* tetragonal TiBa2Si2O8 [P4bm], Tb_Ba defect, optimal growth conditions for forming the defect: r2SCAN with HSE06 band edges (remark: further charges may be stable) charge-state +1 formation energy (EF at the VB maximum) -3.26 eV
* cubic SnSr6O8 [Fm-3m], Sr_Sn defect, optimal growth conditions for forming the defect: r2SCAN with HSE06 band edges (remark: further charges may be stable) charge-state -1 formation energy (EF at the VB maximum) 4.00 eV, charge-state -2 formation energy (EF at the VB maximum) 5.70 eV
* orthorhombic CdCu2SiTe2S2 [Fmm2], V_Si defect, optimal growth conditions for forming the defect: r2SCAN with HSE06 band edges (remark: further charges may be stable) charge-state +2 formation energy (EF at the VB maximum) 2.19 eV, charge-state +1 formation energy (EF at the VB maximum) 2.41 eV, charge-state 0 formation energy (EF at the VB maximum) 2.78 eV, charge-state -3 formation energy (EF at the VB maximum) 4.75 eV, charge-state -4 formation energy (EF at the VB maximum) 6.62 eV
* AgScP2Se6 [P-31c], Br on Se's site, in the growth that favours it most: r2SCAN+rVV10 with HSE06 band edges charge-state +1 formation energy (EF at the VB maximum) 0.41 eV, charge-state 0 formation energy (EF at the VB maximum) 1.35 eV, charge-state -1 formation energy (EF at the VB maximum) 2.33 eV